Calculated properties

Sc2CuAlO5 [P3m1] was studied in SevenNet-l3i5 (machine-learned potential) (remark: doubtful: it includes the strain energy of another functional's geometry), where its E$_{f}$ equals -2.52 eV/atom. ZrNbGe [P4/nmm] was studied in r2SCAN, where its E$_{f}$ equals -0.77 eV/atom. Within r2SCAN, ordered Sn$_{0.2}$Si$_{0.8}$C [No. 160] is found to have an E$_{f}$ of -0.03 eV/atom. Within PET-MAD-S 1.6 (machine-learned potential), AlWN3 [Pmc21] is found to have an E$_{f}$ of -0.58 eV/atom. Au4Cu3 [Immm] was studied in r2SCAN, where its E$_{f}$ equals -0.05 eV/atom. Ni1 P2 W1 [No. 194] was studied in RPA@r2SCAN, where its E$_{f}$ equals -0.45 eV/atom. S1 Se2 Sn3 Te3 [No. 156] was studied in PET-OMat-S (machine-learned potential) (remark: doubtful: it includes the strain energy of another functional's geometry), where its E$_{f}$ equals -0.18 eV/atom. Within PBEsol, ordered Cd$_{0.8}$Mg$_{0.2}$S$_{0.2}$Te$_{0.8}$ [No. 160] is found to have an E$_{f}$ of -0.49 eV/atom. Within LAK, Au2 Mg3 Ru1 [No. 123] (remark: doubtful: it includes the strain energy of another functional's geometry) is found to have an E$_{f}$ of -0.32 eV/atom. Cd1 Cl12 Cs4 Sc2 [No. 166] was studied in PET-OMAD-S (machine-learned potential), where its E$_{f}$ equals -2.02 eV/atom. Within r2SCAN, Cr1 Na1 Te2 [No. 164] is found to have an E$_{f}$ of -0.77 eV/atom. Au8 Hf1 [No. 139] was studied in MACE-MPA-0 (machine-learned potential), where its E$_{f}$ equals -0.20 eV/atom.